## ordered Al0.25In0.75As [P-43m]
WC results
lowest optical phonon frequency at Γ (imaginary shown as negative): 47.28 1/cm